Computed values

Crystal; Case; Method; Remark; Vibrational frequency in the harmonic approximation [cm^-1]
hydroxylated (101) face of α-cristobalite SiO2 with 4.9 OH nm⁻² present as single silanols; "band of the bend of OH bonded to Si (mixed with the motion of the slab's own bonds; Si-O stretch of OH bonded to Si; the lower in wavenumber of 2 such; one mode per cell) at the reacting site after the step Mg-O-H* + HfCl4 → Mg-O-HfCl3* + HCl (earlier: MgCp2 binds at O-H and loses Cp as CpH, then H2O replaces the grafted group's Cp with OH, releasing CpH), 1.6 nm² supercell"; rev-vdW-DF2; "such values missed their lab check in r2SCAN+rVV10; the product may have lower forms; less sure, as it couples to atoms that were held"; 844